Calculated properties

ordered Mg$_{0.5}$Zn$_{0.5}$O (Pmc2$_{1}$), Fe$_{\mathrm{Zn}}$ defect, ordered structure, atoms exchanged with the bulk elements
functional: rev-vdW-DF2 with HSE06 band edges
remark: not checked against measurements
E$_{form}$ (E$_{F}$ at midgap): 0.17 eV
defect charge state q (E$_{F}$ at midgap): 1 e

Ir(cyclo[CH$_{2}$CHCHCHCHCH])(MeCp)* → Ir(MeCp)* + cyclo[CH$_{2}$CHCHCHCHCH]* on Ir(100)
functional: optB88-vdW//rev-vdW-DF2
remark: the same calculation in rev-vdW-DF2 missed its lab check; a bond is so stretched that an adsorbate may be little more than its pieces; an adsorbate's ring lies on the surface, and has nearly left its metal; the barrier may be too low, as DFT didn't follow the whole path
transition-state energy relative to the adsorbed reactant: 0.37 eV

4H-SiC (P63mc), vanadium (V, which isn't a vacancy) on Si's site next to interstitial H, 4H polytype, charge -1, spin 1/2, on the hexagonal site of Si, about Cs symmetry, nucleus: V with 1 H at 1.66 Å and 4 C at 1.97 to 2.07 Å, part of the defect and with the most spin
functional: HSE06 hybrid DFT
remark: not checked against measurements; a mean over unlike nuclei or directions; the sign means little, as η is near 1
C$_{Q}$(⁵¹V): 10.4 MHz
asymmetry parameter of the electric-field-gradient (EFG) tensor: 0.91

AlN, (V$_{\mathrm{Al}}$–Si$_{\mathrm{Al}}$) defect complex, overall spin moment 2 μB when the defect charge is +2, 3 μB when it is +1, metastable arrangement when it is +2
functional: DD-r2SCAN
remark: may be a broken-symmetry spin state; the spin is unsure; the pair isn't bound at some charges
trap level E$_{t}$ − E$_{v}$ (+/2+): 0.77 eV
trap depth E$_{c}$ − E$_{t}$ (+/2+): 5.87 eV

a-In-Sn-O (In:Sn = 5:1) containing an H_i defect, sample #1 (155 atoms), Fermi level at the CBM, relative to ½H$_{2}$
functional: r2SCAN meta-GGA
remark: a learned potential made the glass; the activation energy is too high, to judge by measurements on In-Ga-Zn oxides
sum of the lowest formation energy and the long-range migration barrier, charge +1: -0.63 eV

pristine hexagonal La$_{2}$O$_{3}$(0001), reaction La(CH3COO)* + CH3COOH(g) → La(CH3COO)2* + H* (on O) at a top La atom (originally bonded to 6 O), periodic surface cell, 1.20 nm² in area
functional: r2SCAN+rVV10
remark: not checked against measurements
reaction energy of ligand uptake: -2.20 eV

neutral loss of CF$_{3}$ on electron ionization of gaseous Co(CF$_{3}$)(CO)$_{3}$ (products: Co(CO)$_{3}$⁺ + CF$_{3}$ + 2 e⁻)
functional: r2SCAN-D4//ωB97X-D3(BJ)
remark: not checked against measurements; a ground state's spin is unsure
thermochemical threshold at 0 K: 9.80 eV

Be+Zr co-substituted GaN in the zinc blende structure (cation site fractions: Be 4.17%, Zr 4.17%), σ = 0, single SQS configuration, Ga$_{44}$Be$_{2}$Zr$_{2}$N$_{48}$
functional: r2SCAN+rVV10
mean q$_{B}$(Ga): 1.65 e
mean q$_{B}$(Zr): 2.29 e
mean q$_{B}$(Be): 1.73 e
mean q$_{B}$(N): -1.68 e

HCOOH adsorbed on Ru(0001) precovered with 1.3 chd per nm², 1.59 nm² cell, chd: 1,3-cyclohexadiene
functional: rev-vdW-DF2
remark: the search may have missed a lower arrangement of the layer
net QTAIM charge on the adsorbate: -0.12 e
adsorption-induced work function shift Δφ: -0.23 eV
highest harmonic vibrational frequency of the adsorbate: 2981 cm-1

the aqueous cleavage of the Si-Ge bond of Si(GeH3)2(OH)-GeH3 (a cluster model of SiGe) by HF2⁻ with NH4⁺, 3 further explicit waters, etchant at 1 mol/L, its parts already together, associative path
functional: LC-ωPBE-D3(BJ)/SMD//B3LYP-D4
remark: this method missed its lab check
G$_{rel}$ of the reactant complex (RC) at 25 °C, with the infinitely separated reactants set to zero: 16.1 kJ mol⁻¹
G(TS1) − G(separated reactants) for Si–F formation at 25 °C: 66.0 kJ mol⁻¹
free energy of intermediate 1 (adduct) at 25 °C with respect to the separated reactants: 52.9 kJ mol⁻¹
relative Gibbs energy ΔG of INT2 (bond cleaved, incoming group bound to the central atom, 25 °C, separated reactants as zero): 66.2 kJ mol⁻¹
ΔG(TS3, 2 H transfers) vs. separated reactants at 25 °C: 67.2 kJ mol⁻¹
product-complex free energy at 25 °C, referenced to the free reactants: -64.8 kJ mol⁻¹

monoclinic ZrO2 (P21/c), Tc on Zr's site, charge +1, spin 1, about C1 symmetry, nucleus: Tc with 7 O at 1.92 to 2.17 Å, part of the defect and with the most spin
functional: HSE06 hybrid DFT
remark: transition-metal guests' couplings missed their lab check; the orbital term is left out, and may be large
⁹⁹Tc Fermi contact coupling: -333 MHz
⁹⁹Tc dipolar hyperfine constant b (A∥ = a + 2b): 38.4 MHz

rearranged form of bare C54-TiSi2(001), after adsorbing 11.5 F per nm², removal of one surface atom as TiF4(g), 1.57 nm² cell
functional: RPBE//r2SCAN+rVV10
remark: not checked against measurements; a rebuilt layer, which a real surface needn't reach; an upper bound
removal energy at the easiest site found, with any ligands taken from the surface: 1.69 eV